Within r²SCAN+rVV10, a rearranged surface-fluorinated m-HfO₂(-111) slab bearing F, with a further 2 F substituted for each of 4.6 O atoms per nm² (1.31 nm² slab cell) (remark: a rebuilt layer, which a real surface needn't reach; from a provisional projection) is found to have a mean ICOHP of the intact back bonds to F before the modification (lifted surface Hf bonded to 3 F of the added atoms) of -3.84 eV and a mean ICOHP of the intact back bonds to F after the modification (lifted surface Hf bonded to 3 F of the added atoms) of -4.18 eV.